Q: What does r2SCAN+rVV10 give for H<sub>2</sub>Se on the bare molybdenum (110) surface (coverage 0.89 per nm², intact) (remark: at best metastable, as a reacted form is lower in r2SCAN+rVV10)?
A: The shortest Se-Mo bond length between adsorbate and surface is 2.59 angstrom and the largest adsorption-induced change in Se-H bond length is 0.032 angstrom.